Calculated properties

We ran LDA on wurtzite ZnO with Li on 16.7% of the cation sites and Al on 16.7% of the cation sites (stress-free, one quasi-random Zn32Li8Al8O48 cell, uniform polarization reversal through the layered hexagonal structure) (remark: not checked against measurements) and found that its polarization switching barrier is 69.5 meV per formula unit, its E$_{reversed}$ − E$_{initial}$ (dopants fixed in place) is 3.5 meV per formula unit and its switched charge density along c divided by two (P$_{s}$) is 89.4 μC cm⁻².

We ran r2SCAN on r2SCAN+rVV10 geometries on an F atom (bonded to Ge of the surface; 0.1 Å above the adsorbate-free surface's top heavy atom) of reacted ClF3 (split into ClF (on H) and 2 × F (on Ge)) on H-terminated Ge(100)-(2×1) (one H per dimer atom) (coverage 0.78 per nm²) (remark: other products may be lower) and found that its Bader charge on F in the ground state is -0.76 e, its F Bader charge (core-hole state, incl. hole charge) is -0.04 e and its Bader electrons gained by the adsorbate upon core-hole creation (overestimates the charge transfer) is 0.15.

We ran HSE06 on r2SCAN geometries on Si_B at the B core of the 30° Shockley partial dislocation in AsB (F-43m) (Burgers vector 1/6⟨112⟩, line along ⟨110⟩, glide plane (111), core structure: glide set, with its core atoms paired along the line, one defect per 13.5 Å of line) (remark: the same calculation in r2SCAN missed its lab check in Si; includes the potential of a charged line, which depends on the cell) and found that its defect–dislocation binding energy at E$_{F}$ = E$_{V}$ + 0.12 eV, positive for attraction is 1.01 eV and its defect–dislocation binding energy at E$_{F}$ = E$_{V}$ + 1.16 eV, positive for attraction is 1.01 eV.

We ran r2SCAN on PBEsol geometries on random substitution of aluminum by sulfur in AlNi (Pm-3m) (2.8 per 100 lattice sites, or 6% of the Al sites) and found that its approximate percentage of the projected density of states at E$_{F}$ on Ni atoms is 90 %, its approximate percentage of the projected density of states at E$_{F}$ on Al atoms is 8 % and its approximate percentage of the projected density of states at E$_{F}$ on S atoms is 2 %.

We ran optB86b-vdW on r2SCAN geometries on Bi on Al's site in Ru2Al3 (I4/mmm) (the lowest of the inequivalent sites, rich limits set by the pure elements or spontaneous vacancies, ignoring other compounds) (remark: not checked against measurements) and found that its Bi impurity formation energy in the Ru-rich limit, referenced to bulk Bi is 1.74 eV and its Bi impurity formation energy in the Al-rich limit, referenced to bulk Bi is 2.85 eV.

We ran r2SCAN+rVV10 on the reaction Si-C + HCl → Si-Cl + H-C of one molecule with one Si-C bond in amorphous SiOCN containing 11 atomic percent hydrogen (modeled as Si$_{40}$O$_{40}$N$_{18}$C$_{10}$H$_{14}$) (at one 1.98 Å bond picked for a low transition state, with the attacked Si bonded to 3 O and 1 C, and the leaving C to 2 H and 2 Si at angles of 101°, 102° and 140° to the bond) (remark: this method missed its lab check on reaction energies; the glass is a bond-switching model; includes a lasting rearrangement of the glass) and found that its energy change on reaction, starting from the free gas and the gas-free glass (negative when favoured) is -2.76 eV.

When a Zn atom (bonded to 4 O; 3.69 Å from the defect) at interstitial H (charge -1; as a hydroxyl; nearest metals Ga at 2.4 Å, Zn at 2.4 Å, Zn at 2.8 Å, Zn at 3.0 Å and Zn at 3.1 Å) in amorphous Ga-Zn-O with Ga:Zn = 1:5 is calculated with LAK on r2SCAN geometries (remark: such values missed their lab check; a learned potential made the glass; metals trap two of the electrons, and in HSE06 such forms are almost never as stable as charge +1; includes a lasting rearrangement of the glass), the ⁶⁷Zn quadrupole coupling constant (C_Q) is 8.8 MHz.

When an O atom (bonded to 1 In and 2 Ga; 2.58 Å from the defect) at interstitial H (charge -1; as a hydroxyl; nearest metals Zn at 2.4 Å, Ga at 2.4 Å, Ga at 2.5 Å, Ga at 2.7 Å and In at 2.9 Å) in amorphous multicomponent oxide with In, Ga and Zn cations in a mole ratio of 3:2:1 is calculated with LAK on r2SCAN geometries (remark: such values missed their lab check; a learned potential made the glass; metals trap two of the electrons, and in HSE06 such forms are almost never as stable as charge +1; includes a lasting rearrangement of the glass), the ¹⁷O quadrupole coupling C_Q (eQV_zz/h) is 3.53 MHz.

When the etch step (*N)2(*NH)SiCl + HF(g) + HF(g) → (*N)(*NH)SiClF + *NH + HF(g) (HF breaking the Si-N back bond (to *N), with a second HF as the proton's relay) on β-Si3N4(0001) with 6.0 Cl and 6.0 NH per nm² (1.50 nm² cell) is calculated with r2SCAN+rVV10 (remark: the saddle covers only a later part of the step), the Si-F distance at the transition state (a bond that the reaction forms) is 1.93 Å, the F-H distance at the transition state (a bond that the reaction forms) is 1.18 Å, the N-H distance at the transition state (a bond that the reaction forms) is 1.03 Å, the transition-state F-H bond length, shorter of the two bonds broken is 1.14 Å, the F-H bond length at the saddle point, longer of two broken bonds is 2.41 Å and the scissile Si–N bond length in the transition structure is 2.03 Å.

We ran LAK on r2SCAN geometries on an O atom (bonded to 2 In and 2 Zn; 3.32 Å from the defect) at an O vacancy holding one H (charge +1; as H on metal; the missing O was bonded to 4 Zn; nearest metals Zn at 1.9 Å, Zn at 2.0 Å, Zn at 2.2 Å, Zn at 2.3 Å and Zn at 2.7 Å) in amorphous In-Zn oxide (In:Zn = 1:5) (remark: such values missed their lab check; a learned potential made the glass) and found that its ¹⁷O quadrupole coupling C_Q (eQV_zz/h) is -2.27 MHz.

When Na on Zn's site next to a vacancy of O in wurtzite ZnO (P63mc) (charge 0, spin 1/2, about Cs symmetry, nucleus: Na with 3 O at 2.16 to 2.18 Å, part of the defect, 3.27 Å from the atom with the most spin) is calculated with PBEsol on HSE06 geometries (remark: this charge is never the stable one; the isotropic part lacks core polarization), the isotropic hyperfine constant A$_{iso}$ of ²³Na is 36.6 MHz and the anisotropic HFCC b for Na-23 (A$_{parallel}$ = a + 2b) is 3.96 MHz.

We ran harmonic transition-state theory on optB88-vdW//rev-vdW-DF2 on the reaction HfCp2Cl2* → HfCpCl2* + (Cp)* on Si-terminated HfSi(210) (axes b < c < a) (remark: the same calculation in rev-vdW-DF2 missed its lab check on barriers; DFT didn't follow the whole path) and found that its log10 of the rate constant of the forward reaction in s⁻¹ at 200 °C is 4.4, its log10 of the rate constant of the forward reaction in s⁻¹ at 300 °C is 5.9, its log10 of the rate constant of the forward reaction in s⁻¹ at 400 °C is 7.0, its log₁₀(k_−1/s⁻¹), reverse step, per site with θ = 1 for each reacting adsorbate, T = 300 °C is -1.2 and its log₁₀ of the surface reaction probability per collision from the gas phase at 300 °C is 0.0.